With HSE06//r2SCAN+rVV10, we obtain for the reaction H2O(g) → O(surface) + H2(g) on 6.3 O per nm² adsorbed on Ge(100)-(2×1) with both atoms of every dimer singly capped by Cl (1.28 nm² surface cell) (remark: r2SCAN+rVV10 missed its lab check on metals; a rebuilt layer, which a real surface needn't reach) a mean reaction energy between zero coverage and this coverage of 0.34 eV.

With r2SCAN+rVV10, we obtain for the reaction N(surface) + 3 HF(g) → 3 F(surface) + NH3(g) on initially bare NbN(100), after replacing 10.3 N per nm² by 3 F each (0.78 nm² cell) (remark: not checked against measurements; a rebuilt layer, which a real surface needn't reach; the slab may be too thin) a mean reaction energy between zero coverage and this coverage of -2.84 eV and an average ΔE of reaction over the coverage range from 7.7 per nm² to the present coverage of -1.55 eV.

With HSE06//r2SCAN+rVV10, we obtain for the reaction HI(g) → I(surface) + 1/2 H2(g) on initially bare InP(110), after adsorbing 2.7 I per nm² (1.47 nm² cell) (remark: r2SCAN+rVV10 missed its lab check on metals; a rebuilt layer, which a real surface needn't reach) a mean reaction energy between zero coverage and this coverage of -1.10 eV.

With rev-vdW-DF2//r2SCAN+rVV10, we obtain for the reaction O(surface) + 2 HCl(g) → 2 Cl(surface) + H2O(g) on initially bare anatase TiO2(001), after replacing 5.5 O per nm² by 2 Cl each (1.28 nm² cell) (remark: not checked against measurements; a rebuilt layer, which a real surface needn't reach; the starting surface has a lower form) a mean reaction energy between zero coverage and this coverage of -1.05 eV and an average ΔE of reaction over the coverage range from 3.1 per nm² to the present coverage of -0.38 eV.

Calculations on the reaction Cl(g) → Cl(surface) on clean (2×2) adatom-reconstructed Si(111) surface, with rest atoms, after uptake of 15.6 Cl atoms/nm² (1.53 nm² surface cell) with rev-vdW-DF2//r2SCAN+rVV10 (remark: r2SCAN+rVV10 missed its lab check on metals; a rebuilt layer, which a real surface needn't reach) yield a mean reaction energy between zero coverage and this coverage of -3.30 eV.

Calculations on the reaction 1/2 H2(g) → H(surface) on ZrN (100) surface, bare before adsorption, with 14.3 × 10¹⁴ H atoms/cm² adsorbed (0.84 nm² surface cell) with r2SCAN+rVV10 (remark: not checked against measurements; a rebuilt layer, which a real surface needn't reach) yield a mean reaction energy between zero coverage and this coverage of -0.13 eV and an average ΔE of reaction over the coverage range from 9.5 per nm² to the present coverage of -0.10 eV.

Calculations on the reaction 1/2 H2(g) → H(surface) on GaAs (110) surface, bare before adsorption, with 5.9 × 10¹⁴ H atoms/cm² adsorbed (1.35 nm² surface cell) with RPBE//r2SCAN+rVV10 (remark: r2SCAN+rVV10 missed its lab check on metals) yield a mean reaction energy between zero coverage and this coverage of 0.04 eV and an average ΔE of reaction over the coverage range from 4.4 per nm² to the present coverage of 0.05 eV.

With HSE06//r2SCAN+rVV10, we obtain for the reaction Cl(g) → Cl(surface) on Cl/β-Si₃N₄(0001) (reconstructed, no other adsorbates, Cl coverage 9.3 nm⁻²) (1.50 nm² surface cell) (remark: not checked against measurements; a rebuilt layer, which a real surface needn't reach; its edge-sharing tetrahedra may be unusually reactive) a mean reaction energy between zero coverage and this coverage of -2.84 eV.

Calculations on the reaction HF(g) → HF(surface, split or whole) on α-quartz SiO2(0001) with 9.7 F per nm², after adsorbing 1.4 HF per nm² (1.44 nm² cell) with rev-vdW-DF2//r2SCAN+rVV10 (remark: not checked against measurements; a rebuilt layer, which a real surface needn't reach) yield a mean reaction energy between zero coverage and this coverage of -0.45 eV and an average ΔE of reaction over the coverage range from 0.7 per nm² to the present coverage of -0.50 eV.

Calculations on the reaction HBr(g) → Br(surface) + 1/2 H2(g) on (112̄0) face of 4H-SiC, initially bare, after uptake of 1.9 Br per square nanometre (1.07 nm² surface cell) with RPBE//r2SCAN+rVV10 (remark: r2SCAN+rVV10 missed its lab check on metals) yield a mean reaction energy between zero coverage and this coverage of -0.90 eV.

With rev-vdW-DF2//r2SCAN+rVV10, we obtain for the reaction O(surface) + H2S(g) → S(surface) + H2O(g) on initially bare rutile GeO2(110), after replacing 3.7 O per nm² by S (1.07 nm² surface cell) (remark: not checked against measurements; a rebuilt layer, which a real surface needn't reach; sensitive to the slab's thickness) a mean reaction energy between zero coverage and this coverage of 0.08 eV and an average ΔE of reaction over the coverage range from 2.8 per nm² to the present coverage of 0.06 eV.

With rev-vdW-DF2//r2SCAN+rVV10, we obtain for the reaction HBr(g) → Br(surface) + 1/2 H2(g) on Al(100) surface carrying 6.3 adsorbed bromine atoms per nm², with no termination before adsorption (1.27 nm² surface cell) (remark: r2SCAN+rVV10 missed its lab check; a rebuilt layer, which a real surface needn't reach) a mean reaction energy between zero coverage and this coverage of -1.46 eV.

Calculations on the reaction O(surface) + F2(g) → 2 F(surface) + 1/2 O2(g) on initially bare tetragonal SrTiO3(001), TiO2-ended, after replacing 0.8 O per nm² by 2 F each (1.21 nm² cell) with rev-vdW-DF2//r2SCAN+rVV10 (remark: not checked against measurements) yield a mean reaction energy between zero coverage and this coverage of -5.35 eV.

With RPBE//r2SCAN+rVV10, we obtain for the reaction HI(g) → I(surface) + 1/2 H2(g) on clean CoSi₂(111) (Si-Co-Si trilayer at the surface) after uptake of 0.9 I/nm² (1.10 nm² surface cell) (remark: not checked against measurements) a mean reaction energy between zero coverage and this coverage of -0.98 eV.

With RPBE//r2SCAN+rVV10, we obtain for the reaction F(g) → F(surface) on initially bare Ru(10-10), after adsorbing 4.4 F per nm² (0.92 nm² cell) (remark: r2SCAN+rVV10 missed its lab check; its electronic state is in doubt; r2SCAN+rVV10's magnetism here may be an artefact) a mean reaction energy between zero coverage and this coverage of -4.04 eV.

With r2SCAN+rVV10, we obtain for the reaction 1/2 S2(g) → S(surface) on Ag(111) surface carrying 10.4 adsorbed sulfur atoms per nm², with no termination before adsorption (0.86 nm² surface cell) (remark: this method missed its lab check; a rebuilt layer, which a real surface needn't reach) a mean reaction energy between zero coverage and this coverage of -1.22 eV and an average ΔE of reaction over the coverage range from 7.0 per nm² to the present coverage of -0.99 eV.

Calculations on the reaction O(surface) + H2S(g) → S(surface) + H2O(g) on initially bare α-Al2O3(1-102), after replacing 1.6 O per nm² by S (1.22 nm² cell) with rev-vdW-DF2//r2SCAN+rVV10 (remark: not checked against measurements) yield a mean reaction energy between zero coverage and this coverage of 0.62 eV and an average ΔE of reaction over the coverage range from 0.8 per nm² to the present coverage of 0.63 eV.

Calculations on the reaction OH(surface) + 1/2 Br2(g) → Br(surface) + 1/2 O2(g) + 1/2 H2(g) on hydroxylated rutile SnO2(110), with 4.7 terminal OH and 4.7 bridging OH per nm², after replacing 7.0 OH per nm² by Br (1.29 nm² cell) with HSE06//r2SCAN+rVV10 (remark: not checked against measurements; sensitive to the slab's thickness) yield a mean reaction energy between zero coverage and this coverage of 1.97 eV.

Calculations on the reaction H(surface) + HF(g) → F(surface) + H2(g) on diamond(100)-(2×1), with one H on each dimer atom, after replacing 15.8 H per nm² by F (1.01 nm² surface cell) with HSE06//r2SCAN+rVV10 (remark: r2SCAN+rVV10 missed its lab check on metals) yield a mean reaction energy between zero coverage and this coverage of 1.23 eV and an average ΔE of reaction over the coverage range from 11.9 per nm² to the present coverage of 1.59 eV.

Calculations on the reaction O(g) → O(surface) on Ta(110) surface carrying 4.3 adsorbed oxygen atoms per nm², with no termination before adsorption (0.92 nm² surface cell) with r2SCAN+rVV10 (remark: this method missed its lab check) yield a mean reaction energy between zero coverage and this coverage of -8.23 eV.

Calculations on the reaction F(g) → F(surface) on Cu(100) surface carrying 7.9 adsorbed fluorine atoms per nm², with no termination before adsorption (1.01 nm² surface cell) with r2SCAN+rVV10 (remark: this method missed its lab check) yield a mean reaction energy between zero coverage and this coverage of -4.12 eV.

Calculations on the reaction HF(g) → HF(surface, split or whole) on Y₂O₃(111) (bixbyite phase, fluorinated, 3.1 μ-F/nm²) + 4.1 adsorbed HF/nm² (1.94 nm² surface cell) with r2SCAN+rVV10 (remark: not checked against measurements; a rebuilt layer, which a real surface needn't reach) yield a mean reaction energy between zero coverage and this coverage of -2.38 eV and an average ΔE of reaction over the coverage range from 3.1 per nm² to the present coverage of -2.14 eV.

With RPBE//r2SCAN+rVV10, we obtain for the reaction 1/2 Br2(g) → Br(surface) on Rh(111) surface carrying 1.3 adsorbed bromine atoms per nm², with no termination before adsorption (0.75 nm² surface cell) (remark: r2SCAN+rVV10 missed its lab check; its electronic state is in doubt; r2SCAN+rVV10's magnetism here may be an artefact) a mean reaction energy between zero coverage and this coverage of -1.58 eV.

Calculations on the reaction O(surface) + Br2(g) → 2 Br(surface) + 1/2 O2(g) on rearranged form of bare monoclinic ZrO2(001), after replacing 5.6 O per nm² by 2 Br each (1.07 nm² cell) with RPBE//r2SCAN+rVV10 (remark: not checked against measurements; a rebuilt layer, which a real surface needn't reach) yield a mean reaction energy between zero coverage and this coverage of 0.98 eV.